{"formula": "trisilver arsenate", "sg": "P-43n", "xc": "DFT-PBEsol", "remark": "doubtful", "As–neighbour distance averaged over the 4 closest atoms [Å]": 1.717}